First-principles data

NiAl (nickel monoaluminide) (space group Pm-3m), Ga in solid solution, chemical-potential range limited by precipitation of the pure elements or by vacancies forming spontaneously, without other compounds as competing phases
functional: optB86b-vdW on r2SCAN geometries
remark: the same calculation in r2SCAN missed its lab check; this route is in doubt
equilibrium activation energy Q for diffusion via Ni vacancies in the Ni-rich limit, measured from its lowest-energy site: 6.10 eV
Q (V_Al mechanism, equilibrium, Ni-rich, from the most stable site): 2.53 eV
Q (V_Ni mechanism, equilibrium, Al-rich, from the most stable site): 2.91 eV
equilibrium activation energy Q for diffusion via Al vacancies in the Al-rich limit, measured from its lowest-energy site: 3.59 eV

reaction Sc(Me-amd)3(g) + 3 Al(CH3CH(CH2)CH3)3(g) → Al3Sc(s) + 9/2 CH3CH(CH3)CH3(g) + 9/2 CH3C(CH2)CH3(g) + 3 CH3CHNCH3(g) + 3 HCN(g) + 3/2 H2(g), Me-amd: N,N'-dimethylacetamidinate
functional: rev-vdW-DF2
remark: this method missed its lab check, putting depositions too far uphill
reaction energy without zero-point or thermal corrections: 8.06 eV
ΔG_rxn (200 °C, each gas at 1 bar): -1.74 eV
ΔG_rxn (300 °C, each gas at 1 bar): -3.57 eV
ΔG_rxn (400 °C, each gas at 1 bar): -5.39 eV

pristine Ru(0001), C atom (in C10H24N3W; bonded to 3 H and C; one of 6 alike) of reacted W(NtBu)2(NMe2)2 (split into C10H24N3W (on Ru) and C2H6N (on Ru)), coverage = 0.63/nm2
functional: r2SCAN+rVV10
remark: other products may be lower
r(C-H): 1.09 Å
d(C–C): 1.54 Å
vertical offset Δz from the highest non-H atom of the pre-adsorption surface: 4.6 Å

(111)[1-10] symmetric tilt grain boundary in θ-CuAl2
functional: r²SCAN
remark: not checked against measurements; a lower structure may exist
work of separation (W_sep): 2.24 J/m2

o-ZrO2 (Pca2₁, polar) with 6.25% of O sites vacant and uncompensated, zero stress, Zr32O60 supercell, homogeneous switching with the polar and spacer layers exchanging roles
functional: r2SCAN+rVV10
remark: not checked against measurements; an electronic state is unsure; a structure wasn't relaxed in its final electronic state; a structure has almost no gap, so the k-mesh may be too coarse
reaction energy of polarization switching, E_final − E_initial, without dopant rearrangement: 32.6 meV per formula unit

a-HfO2 with a surface OH coverage of 6.7 per nm², full inhibitor layer of 1-hexyne (bound by BuCCH + OH* → C6H9* + H2O), lateral cell area 1.19 nm², 5.0 molecules per square nanometre
functional: ωB97M-V//r2SCAN+rVV10
remark: r2SCAN+rVV10 missed its lab check on layers' densities and losses; one patch of a glass that a learned potential made; the full layer is unfavourable at 200 °C and 100 Pa
mean energy of reaction per molecule: 0.65 eV
energy change on re-adsorption of the most loosely bound inhibitor molecule: 0.84 eV

gas-phase reaction AlCl → Al + Cl
functional: optB88-vdW//PBE0-D3(BJ)
remark: not checked against measurements
reaction enthalpy ΔrH at T = 298 K: 497.6 kJ/mol

reaction TaCp(CO)3* → Ta(CO)3* + (Cp)* on Si-terminated TaSi2(10-12)
functional: harmonic transition-state theory on optB88-vdW//rev-vdW-DF2
remark: the same calculation in rev-vdW-DF2 missed its lab check on barriers; the surface itself rearranges; the barrier may be far too high, as the path may not begin at the reactant's lowest pose; no saddle was found on the path
log₁₀ of the forward rate constant kf (s⁻¹) at 200 °C: -0.8
log₁₀ of the forward rate constant kf (s⁻¹) at 300 °C: 2.0
log₁₀ of the forward rate constant kf (s⁻¹) at 400 °C: 3.9
lg(k_rev/s⁻¹) at 300 °C, site-normalised, unit coverages: 5.1

amorphous In-Ga-Zn oxide (In:Ga:Zn = 3:1:1), O atom (bonded to 4 In; 3.77 Å from the defect) at interstitial H (charge +1; as a hydroxyl; nearest metals Ga at 2.5 Å, Zn at 2.6 Å, In at 2.7 Å, In at 2.9 Å and In at 3.1 Å)
functional: LAK on r2SCAN geometries
remark: such values missed their lab check; a learned potential made the glass
¹⁷O quadrupolar coupling constant C_Q: -2.29 MHz

gaseous Fe(C2Me2)(CO)3, name: (2-butyne)tricarbonyliron
functional: binary-encounter-Bethe (BEB) theory on Hartree-Fock orbitals with an ωB97M-V threshold
remark: not checked against measurements; its ionization threshold is unsure; Hartree-Fock's electronic state may differ from DFT's
kiz (Maxwellian, Te = 2 eV): 5.4e-16 m³/s
kiz (Maxwellian, Te = 3 eV): 3.6e-15 m³/s
kiz (Maxwellian, Te = 5 eV): 2.2e-14 m³/s
kiz (Maxwellian, Te = 10 eV): 1.2e-13 m³/s

gas-phase dissociative ionization e⁻ + Me2O → CH2OMe⁺ + H + 2 e⁻, parent molecule: dimethyl ether
functional: PBE0-D3(BJ)//ωB97X-D3(BJ)
Eth (thermochemical, 0 K): 11.01 eV

amorphous InGaZnO4 cooled from the melt at 3 K/ps, O atom (bonded to 2 In, 1 Ga and 1 Zn; 2.93 Å from the defect) at interstitial H (charge -1; as a hydroxyl; nearest metals Zn at 2.3 Å, Zn at 2.5 Å, In at 2.6 Å, In at 2.6 Å and Ga at 3.0 Å)
functional: LAK on r2SCAN geometries
remark: such values missed their lab check; a learned potential made the glass; it may ionize in a larger cell; metals trap two of the electrons, and in HSE06 such forms are almost never as stable as charge +1
¹⁷O quadrupolar coupling constant C_Q: 1.08 MHz